| compound | system | method | remark | result |
|---|---|---|---|---|
| amorphous oxide with a metal composition of In:Ga:Zn = 2:1:2 | Zn atom (bonded to 4 O; 3.61 Å from the defect) at interstitial H (charge -1; as H on metal; nearest metals Ga at 1.6 Å, Ga at 1.9 Å, Zn at 3.1 Å, In at 3.1 Å and Ga at 3.4 Å) | HSE06 on r²SCAN geometries | such values missed their lab check; a learned potential made the glass; usually not the lowest form at this charge; includes a lasting rearrangement of the glass | electric quadrupole interaction constant C_Q(⁶⁷Zn) 17.2 MHz |
| amorphous indium zinc oxide with an atomic In:Zn ratio of 1:5 | Zn atom (bonded to 4 O at 1.98 to 2.07 Å), pristine, quenched model 6 | LAK on r²SCAN geometries | such values missed their lab check; a learned potential made the glass | electric quadrupole interaction constant C_Q(⁶⁷Zn) 20.3 MHz |
| amorphous gallium zinc oxide with an atomic Ga:Zn ratio of 1:2 | Zn atom (bonded to 4 O at 1.91 to 2.03 Å), pristine, quenched model 4 | r²SCAN with semicore states | such values missed their lab check; a learned potential made the glass | electric quadrupole interaction constant C_Q(⁶⁷Zn) -22.2 MHz |
| amorphous indium zinc oxide with an atomic In:Zn ratio of 1:2 | Zn atom (bonded to 3 O and 1 H; to 4 O without the defect; 1.70 Å from the defect) at an O vacancy holding one H (charge -1; as H on metal; the missing O was bonded to 5 Zn; nearest metals Zn at 1.8 Å, Zn at 1.9 Å, Zn at 2.1 Å, Zn at 2.2 Å and Zn at 2.3 Å) | LAK on r²SCAN geometries | such values missed their lab check; a learned potential made the glass; it may ionize in a larger cell; metals trap two of the electrons, and in HSE06 such forms are almost never as stable as charge +1 | electric quadrupole interaction constant C_Q(⁶⁷Zn) 35.5 MHz |
| amorphous indium zinc oxide with an atomic In:Zn ratio of 1:1 | Zn atom (bonded to 4 O; 3.52 Å from the defect) at an O vacancy with one H 4.6 Å away (charge -1; as H on metal; the missing O was bonded to 3 In and 1 Zn; the metals nearest to the vacant site are In at 1.7 Å, In at 2.3 Å, In at 2.5 Å, In at 2.5 Å and Zn at 3.5 Å) | HSE06 on r²SCAN geometries | such values missed their lab check; a learned potential made the glass; it may ionize in a larger cell; metals trap two of the electrons, and in HSE06 such forms are almost never as stable as charge +1 | electric quadrupole interaction constant C_Q(⁶⁷Zn) 24.8 MHz |
| amorphous In-Zn oxide (In:Zn = 2:1) | Zn atom (bonded to 4 O at 1.93 to 2.03 Å) (the higher in coupling of 2 such), defect-free, quenched sample 4 | r²SCAN with semicore states | such values missed their lab check; a learned potential made the glass; the sign means little, as η is near 1 | electric quadrupole interaction constant C_Q(⁶⁷Zn) 17.8 MHz |
| amorphous gallium zinc oxide with an atomic Ga:Zn ratio of 1:5 | Zn atom (with a share of the trapped electrons; neighbours O at 1.95, 2.10 and 2.12 Å; nearest metal Zn at 2.51 Å; 2.79 Å from the defect) at interstitial H (charge -1; as a hydroxyl; nearest metals Zn at 2.4 Å, Zn at 2.4 Å, Zn at 2.5 Å, Ga at 2.6 Å and Zn at 2.8 Å) | HSE06 on r²SCAN geometries | such values missed their lab check; a learned potential made the glass; metals trap two of the electrons, and in HSE06 such forms are almost never as stable as charge +1 | electric quadrupole interaction constant C_Q(⁶⁷Zn) 19.7 MHz; ηQ 0.46 |
| amorphous oxide with a metal composition of In:Ga:Zn = 2:3:1 | Zn atom (bonded to 4 O; 2.77 Å from the defect) at interstitial H (charge -1; as a hydroxyl; nearest metals Ga at 2.3 Å, Zn at 2.5 Å, Zn at 2.8 Å, Ga at 2.9 Å and In at 2.9 Å) | HSE06 on r²SCAN geometries | such values missed their lab check; a learned potential made the glass; it may ionize in a larger cell; metals trap two of the electrons, and in HSE06 such forms are almost never as stable as charge +1 | electric quadrupole interaction constant C_Q(⁶⁷Zn) -17.3 MHz |
| amorphous oxide with a metal composition of In:Ga:Zn = 1:3:6 | Zn atom (bonded to 4 O at 1.93 to 2.02 Å), pristine, quenched model 6 | LAK on r²SCAN geometries | such values missed their lab check; a learned potential made the glass; the sign means little, as η is near 1 | electric quadrupole interaction constant C_Q(⁶⁷Zn) 15.6 MHz |
| amorphous oxide with a metal composition of In:Ga:Zn = 1:1:4 | Zn atom (bonded to 4 O; 3.92 Å from the defect) at interstitial H (charge -1; as H on metal; nearest metals Zn at 1.6 Å, Zn at 1.7 Å, In at 2.9 Å, In at 2.9 Å and Zn at 3.0 Å) | DFT (r2SCAN) | such values missed their lab check; a learned potential made the glass; usually not the lowest form at this charge | electric quadrupole interaction constant C_Q(⁶⁷Zn) -18.8 MHz; ηQ 0.43 |
| amorphous oxide with a metal composition of In:Ga:Zn = 1:1:2 | Zn atom (bonded to 3 O at 1.87 to 1.99 Å), pristine, quenched model 7 | r²SCAN with semicore states | such values missed their lab check; a learned potential made the glass | electric quadrupole interaction constant C_Q(⁶⁷Zn) 51.6 MHz |
| amorphous gallium zinc oxide with an atomic Ga:Zn ratio of 1:1 | Zn atom (bonded to 3 O and 1 H; to 4 O without the defect; 1.66 Å from the defect) at an O vacancy with one H 4.0 Å away (charge -1; as H on metal; the missing O was bonded to 2 Ga and 2 Zn; the metals nearest to the vacant site are Ga at 1.3 Å, Zn at 1.8 Å, Zn at 2.1 Å, Zn at 3.2 Å and Zn at 3.4 Å) | LAK on r²SCAN geometries | such values missed their lab check; a learned potential made the glass; metals trap two of the electrons | electric quadrupole interaction constant C_Q(⁶⁷Zn) 25.7 MHz |
| amorphous InGaZnO4 | Zn atom (with a share of the trapped electrons; neighbours O at 1.97 and 2.03 Å; nearest metal Zn at 2.47 Å; 1.23 Å from the defect) at an O vacancy with one H 2.7 Å away (charge -1; as H on metal; the missing O was bonded to 1 In and 2 Zn; the metals nearest to the vacant site are Zn at 1.2 Å, Zn at 1.8 Å, In at 2.3 Å, Ga at 2.9 Å and Ga at 2.9 Å) | HSE06 on r²SCAN geometries | such values missed their lab check; a learned potential made the glass; metals trap two of the electrons, and in HSE06 such forms are almost never as stable as charge +1 | electric quadrupole interaction constant C_Q(⁶⁷Zn) 41.3 MHz; ηQ 0.16 |
| amorphous oxide with a metal composition of In:Ga:Zn = 2:1:3 | Zn atom (with a share of the trapped electrons; neighbours O at 2.01, 2.01 and 2.12 Å; nearest metal Zn at 2.42 Å; 4.44 Å from the defect) at interstitial H (charge -1; as a hydroxyl; nearest metals Zn at 2.5 Å, Ga at 2.7 Å, Zn at 2.7 Å, In at 2.9 Å and In at 2.9 Å) | HSE06 on r²SCAN geometries | such values missed their lab check; a learned potential made the glass; it may ionize in a larger cell; metals trap two of the electrons, and in HSE06 such forms are almost never as stable as charge +1; includes a lasting rearrangement of the glass | electric quadrupole interaction constant C_Q(⁶⁷Zn) 26.5 MHz; ηQ 0.46 |
| amorphous indium zinc oxide with an atomic In:Zn ratio of 1:3 | Zn atom (neighbours O at 1.88, 1.93 and 1.94 Å; nearest metal Zn at 3.01 Å; 2.13 Å from the defect) at an O vacancy (charge +2; the missing O was bonded to 4 Zn; nearest metals Zn at 1.8 Å, Zn at 1.9 Å, Zn at 2.0 Å, Zn at 2.1 Å and Zn at 3.0 Å) | LAK on r²SCAN geometries | such values missed their lab check; a learned potential made the glass | electric quadrupole interaction constant C_Q(⁶⁷Zn) 51.3 MHz; ηQ 0.33 |
| amorphous gallium zinc oxide with an atomic Ga:Zn ratio of 2:1 | Zn atom (bonded to 4 O; 2.40 Å from the defect) at interstitial H (charge +1; as a hydroxyl; nearest metals Zn at 2.4 Å, Ga at 2.4 Å, Ga at 2.6 Å, Zn at 2.6 Å and Ga at 2.8 Å) | HSE06 on r²SCAN geometries | such values missed their lab check; a learned potential made the glass; includes a lasting rearrangement of the glass | electric quadrupole interaction constant C_Q(⁶⁷Zn) 15.4 MHz |